DFT results

Ag2 Br4 Ga1 I4 In1 (P1)
functional: DFT-LDA
remark: doubtful: it includes the strain energy of another functional's geometry
formation energy: -0.77 eV/atom